Simulation summary

Formula, Space group, Case, Method, Mean atomic volume [Å³/atom]
trigonal Hf2Se3Te, P-3m1, -, LDA, 25
SrGa2, P6/mmm, -, PW91, 26
monoclinic SnGe3S4, Pm, +0.5% uniaxial strain along [100], optB88-vdW, 23
Sn3Ge5, Pm, +0.5% biaxial strain in the (001) plane, r²SCAN, 28